Computed values

PBEsol run on Si: the Si(001) surface with 1 As, 2 B and 1 H added, structure 3719d0 finished: energy from the start = -0.13 eV